Computed values

With rev-vdW-DF2, we obtain for the solid [Sc(acac)3] complex (molecular crystal, space group Pbca, 8 formula units per primitive cell, hypothetical packing copied from the V analogue) (remark: this method missed its lab check on differences between like compounds) a ΔZPVE (solid → vapor) of -6.4 kJ mol⁻¹.